Simulation summary

Calculations on Zn in an interstitial position (Zn_i) in wurtzite beryllium monoxide (ground-state configuration along the migration path) with r2SCAN meta-GGA (remark: a rival form or path lies close; not checked against measurements) yield a lowest eigenvalue of the elastic dipole tensor in charge state 0 (positive for lattice expansion) of 20.2 eV, a median of the three elastic dipole tensor eigenvalues for the defect with charge 0 (positive when the crystal tends to expand) of 25.1 eV and a maximum eigenvalue of the elastic dipole tensor P_ij for q = 0 (positive = expansive) of 43.4 eV.
Calculations on the etch reaction ZnCl2(s) + 2 SMe2(g) → ZnCl2(SMe2)2(g) of bulk ZnCl2 in Pna21 with HSE06-D3(BJ)//r²SCAN+rVV10 (remark: only r2SCAN+rVV10 has a lab check's verdict) yield an overall ΔE per removed atom of -0.05 eV.
With harmonic transition-state theory on r²SCAN+rVV10//rev-vdW-DF2, we obtain for the bond-breaking step (CH3)2NNH2* → CH3N(CH2)NH2* + H* on chlorine-precovered molybdenum (110), 8.0 Cl nm⁻² (in-plane cell area 1.12 nm²) (remark: the same calculation in rev-vdW-DF2 missed its lab check on clean surfaces' barriers; the barrier may be too high, as the path starts above the reactants' lowest state; may be too fast, as any rise to the separated fragments isn't counted) a log10 of the probability of reaction per impinging gas molecule at 300 °C, provided the layer does not block it of -10.5.
With r²SCAN+rVV10, we obtain for the reaction O-H* + InMe3 → O-InMe2* + CH4 (first ligand exchange) on α-quartz SiO2(10-10) hydroxylated with 7.6 vicinal silanols per square nanometre (A = 1.31 nm² per surface cell) a zero-point vibrational energy (ZPVE) correction to the barrier height, measured from the adsorbed state of -0.10 eV, a zero-point vibrational energy (ZPVE) correction to the TS energy, relative to the separated reactants of -0.05 eV, a change in the pre-reaction adsorption energy on including ZPE of 0.05 eV and a zero-point vibrational energy (ZPVE) correction to the reaction energy between separated reactants and separated products of 0.03 eV.
Calculations on interstitial H near the interface of orthorhombic Hf0.5Zr0.5O2(100) on amorphous Al2O3 (3.6 Å into the amorphous Al2O3 from interface 1, bonded to 1 O at charge +1, bonded to 2 Al at charge -1) with TASK (remark: one site in one model; a metastable level in HSE06; includes a wider rearrangement of the stack; the same calculation in HSE06 missed its lab check) yield an E(+1/0) − E_v, orthorhombic Hf0.5Zr0.5O2 of 5.14 eV.
With DD-PBE0 on HSE06 geometries, we obtain for the Ge-Zr pair (GeAl–ZrAl) in corundum (aluminum(III) oxide) (charge +1, spin 1/2, about C3 symmetry, nucleus: Al with 6 O at 1.83 to 1.98 Å, 3.41 Å from the atom with the most spin, mean of 3 alike) (remark: this charge is never the stable one; the isotropic part lacks core polarization) an isotropic hyperfine parameter a for ²⁷Al of 3.96 MHz and a ²⁷Al dipolar hyperfine coupling b (A_∥ = a_iso + 2b) of 0.61 MHz.
Calculations on amorphous Si2N2O with 1.7 NH2, 3.4 OH and 3.4 NH per nm², after adsorbing 6.8 HCl per nm² (surface area of 1.18 nm² per cell) with r²SCAN+rVV10 (remark: a rebuilt layer, which a real surface needn't reach; one patch of a glass that a learned potential made; the starting surface has a lower form) yield a q_Si from Bader analysis before modification, averaged over surface Si that will bond to 1 added Cl of 3.27 e, a q_Si from Bader analysis, averaged over surface Si with 1 bonded added Cl, after modification of 3.23 e, a mean length of the intact back bonds to N, O before the modification (surface Si bonded to 1 Cl of the added atoms) of 1.685 Å and a mean length of the intact back bonds to N, O after the modification (surface Si bonded to 1 Cl of the added atoms) of 1.678 Å.
Calculations on a freestanding 1.21 nm (110) film of elemental rhodium in Fm-3m (slab of 9 atomic layers, ordered F adlayer (9.8 atoms/nm²) on the top surface) with RPBE on rescaled r²SCAN geometries (remark: not checked against measurements) yield a [E(slab + n F) − E(slab) − (n/2) E(F2)]/n without ZPE of -2.33 eV.
Calculations on a Ga atom (bonded to 5 O; to 6 O without the defect; 1.99 Å from the defect) at an O vacancy (charge 0; the missing O was bonded to 1 In and 3 Ga; nearest metals Ga at 1.5 Å, Ga at 2.0 Å, Ga at 2.4 Å, In at 2.5 Å and Ga at 3.2 Å) in amorphous In-Ga-Zn-O (In:Ga:Zn = 1:4:1) with r2SCAN meta-GGA (remark: such values missed their lab check; a learned potential made the glass) yield a ⁷¹Ga NMR quadrupolar coupling parameter C_Q of -14.4 MHz and an asymmetry η_Q of the quadrupole coupling tensor of 0.61.
With RPBE, we obtain for Nb diffusion along the Σ11 (113)[1-10] symmetric tilt grain boundary in fcc Ir (remark: the same calculation in r2SCAN missed its lab check) an energy of substitutional Nb relative to the lowest-energy Nb configuration there of 0.00 eV and an energy of the Nb_Ir–v_Ir pair above the most favourable Nb configuration there of 1.20 eV.
With RPBE on r²SCAN+rVV10 geometries, we obtain for Mn adatom on freestanding h-BN monolayer with a B vacancy, biaxially stretched by 4% (remark: the same calculation in r2SCAN+rVV10 missed its lab check) an adsorption energy at the most stable site, relative to the isolated atom (positive = bound) of 7.78 eV, an E_TS (through-sheet penetration, free atom = 0) of -7.49 eV, a most favourable site energy, adatom on the perfect sheet taken as zero of -7.86 eV and an energy relative to an adatom on the pristine sheet at the transition state for passing through of -7.56 eV.
Calculations on the band of the scissor of GeH2 bonded to C and Si (mixed with the rock of CH3 bonded to Ge; one mode per cell) at the reacting site after the step GeH3CH3(g) → GeH2CH3* + H* (at the two atoms of one dimer (bare Si and bare Si)) on clean (2 × 1) Si(001) surface (in-plane cell area of 2.4 nm²) with r²SCAN+rVV10 (remark: the product may have lower forms) yield a band composition (share of the assigned motion) of 50 %.
With HSE06 hybrid DFT, we obtain for Sr on Hf's site next to Sr on Hf's site in HfZrO4 in Pc (polar orthorhombic phase, Hf and Zr in alternate (001) planes, charge -1, spin 1/2, about C1 symmetry, nucleus: Hf with 7 O at 2.04 to 2.28 Å, 3.11 Å from the atom with the most spin) (remark: this charge is never the stable one) a ∫(ρ↑ − ρ↓) dV over the atom's Voronoi cell of -0.004 electrons and a d-projected spin magnetization within the atom's PAW sphere of -0.003 electrons.
With r2SCAN meta-GGA, we obtain for a Ga atom (bonded to 6 O; to 5 O without the defect; 2.48 Å from the defect) at an O vacancy holding two H (charge +2; as one H on metal and a hydroxyl; the missing O was bonded to 2 In and 2 Ga; nearest metals Ga at 1.9 Å, Ga at 2.4 Å, In at 2.5 Å, In at 3.0 Å and In at 3.4 Å) in amorphous In-Ga-Zn-O (In:Ga:Zn = 2:3:1) (remark: such values missed their lab check; a learned potential made the glass) a ⁷¹Ga NMR quadrupolar coupling parameter C_Q of -10.2 MHz and an asymmetry η_Q of the quadrupole coupling tensor of 0.77.
Calculations on the F-Ge pair (FO–GeLa) in hexagonal lanthanum sesquioxide in P-3m1 (charge state +1, total spin 1/2, O site with CN = 6 (avg. O–La 2.73 Å), point group ≈ Cs) with r²SCAN on HSE06 geometries (remark: this charge is never the stable one) yield a spin population summed over all F atoms of 0.01 electrons, a spin population summed over all Ge atoms of 0.42 electrons, a spin population summed over all La atoms of 0.07 electrons and a spin population summed over all O atoms of 0.50 electrons.
With r2SCAN meta-GGA, we obtain for beryllium telluride in F-43m (under uniaxial tension along [100], all other stress components relaxed) a Be-Te bond length (most elongated bond of this type) under a tensile strain of 27.5% of 2.643 Å.
Calculations on the gas-phase reaction CH3CH2NH2 → CH2NH2 + CH3 with ωB97M(2)//PBE0-D3(BJ) (remark: not checked against measurements) yield a reaction enthalpy at 298 K of 348.8 kJ/mol.
With GGA-PBEsol, we obtain for the band of the O-H stretch of weakly hydrogen-bonded OH bonded to two Zr (2 modes per cell) at the reacting site after the step O-H* + HfCl4 → O-HfCl3* + HCl on hydroxylated m-ZrO2(001) with 7.5 bridging OH/nm² (in-plane cell area of 1.1 nm²) (remark: not checked against measurements; the product may have lower forms; rough, from few k-points) a per-cell infrared absorption intensity summed over x and y in the surface plane of 990 km/mol.
Calculations on a near-interfacial silicon vacancy in a SiO2/Si0.5Ge0.5 heterostructure ((001) orientation, Si0.5Ge0.5 strained in plane to match silicon) (0.9 Å into the Si0.5Ge0.5 from interface 1, at a site bonded to 1 Ge + 2 O + 1 Si) with TASK (remark: one site in one model; the defect moves or rebonds away from this site; not converged with the cell's size; the same calculation in HSE06 missed its lab check) yield a 0/-1 trap level above the Si0.5Ge0.5 valence band edge of 0.44 eV.
With HSE06 ΔSCF on r²SCAN geometries, we obtain for a Zn atom (neighbours O at 1.97, 2.00, 2.16 and 2.17 Å; H at 1.76 Å; nearest metal Zn at 2.66 Å; 1.76 Å from the defect) at an O vacancy holding one H (charge -1; as H on metal; the missing O was bonded to 2 In and 2 Zn; nearest metals Zn at 1.9 Å, In at 1.9 Å, Zn at 2.4 Å, In at 2.6 Å and Zn at 3.0 Å) in In-Zn-O in the amorphous phase (In:Zn at. ratio 1:2) (remark: not checked against measurements; a learned potential made the glass; it may ionize in a larger cell; metals trap two of the electrons, and in HSE06 such forms are almost never as stable as charge +1; without the cell's charged background, about 0.2 eV higher per unit of positive charge) a ΔBE(Zn 2p) relative to the Zn mean in the defect-free film of -0.12 eV.
With rev-vdW-DF2, we obtain for solid C24H43O5Sb (SMILES CC[O][Sb]12([O]C(C(C)(C)C)=CC(C(C)(C)C)=[O+]1)[O]C(C(C)(C)C)=C[C-](C(C)(C)C)[O]2) (molecular crystal, space group C2/c, 4 formula units per primitive cell, an ordered model of a disordered crystal) a ρ_calc of 1.341 g/cc and a unique-axis cell parameter of 11.593 Å.
Calculations on gaseous HfCl4(NCMe) (name: (acetonitrile)tetrachlorohafnium) with binary-encounter-Bethe (BEB) theory on G0W0 levels//ωB97X-D3(BJ) (remark: not checked against measurements) yield a total ionization cross section at an incident electron energy of 100 eV of 23.6 Å², a total ionization cross section at an incident electron energy of 200 eV of 18.3 Å², a total ionization cross section at an incident electron energy of 500 eV of 10.6 Å² and a total ionization cross section at an incident electron energy of 1000 eV of 6.36 Å².
With r²SCAN ΔSCF, we obtain for F on O's site next to N on O's site in rhombohedral LaAlO3 in R-3c (charge 0, atom: F with 2 Al at 1.96 to 2.08 Å and 4 La at 2.60 to 2.87 Å, part of the defect) (remark: such values missed their lab check, which had only other elements) a F 1s binding energy minus that of fluorine substituting for oxygen in charge state +1 of -0.25 eV, an initial-state F 1s binding-energy shift with respect to the F_O defect with charge +1 of -0.21 eV and a F 1s XPS shift due to final-state effects (referenced to fluorine substituting for oxygen in the +1 charge state) of -0.04 eV.
Calculations on an O atom (bonded to 3 Ga; 3.68 Å from the defect) (the higher in coupling of 2 such) at an O vacancy holding two H (charge 0; as two H on metals; the missing O was bonded to 3 Ga; nearest metals Ga at 1.9 Å, Ga at 2.2 Å, Ga at 2.6 Å, Ga at 2.7 Å and Ga at 2.9 Å) in glassy Ga2O3 with r2SCAN meta-GGA (remark: such values missed their lab check; a learned potential made the glass) yield a nuclear quadrupole coupling constant C_Q of ¹⁷O of 7.05 MHz and an asymmetry η_Q of the quadrupole coupling tensor of 0.41.